Computed values

Within rev-vdW-DF2, the band of the antisymmetric Si-Cl stretch of Cl bonded to Si (one mode per cell) at the reacting site after the step SiH2Cl2(g) → SiHCl2* + H* (at two neighbouring top atoms (bare Si and bare Si)) on Si(111) slab with H atoms on the remaining surface sites (1.2 nm² cell) (remark: not checked against measurements; the product may have lower forms) is found to have a surface-normal component of the infrared intensity per cell of 0.0 km/mol.
Within rev-vdW-DF2, the band of the antisymmetric N-H stretch of NH2 bonded to Mo (one mode per cell) at the reacting site after the step O-MoCl4* + NH3 → O-MoCl3(NH2)* + HCl (earlier: MoCl5 binds at O-H and loses Cl as HCl) on Q³ α-cristobalite SiO2(101) surface (4.9 SiOH nm⁻²) (1.6 nm² cell) (remark: not checked against measurements; the product may have lower forms) is found to have a surface-normal component of the infrared intensity per cell of 0.1 km/mol.